Computed values

We ran r2SCAN meta-GGA on a neutral calcium interstitial (Ca_{i}) in ZnCaAsH (R-3m) (cell size N_atoms = 56) and found that its maximum host-atom displacement Δr_max is 0.329 angstrom.

We ran r2SCAN+SOC on a (110)-oriented surface of PdBi2 (Fm-3m) (9.5 Å thin film) and found that its surface energy σ is 0.48 J/m^2.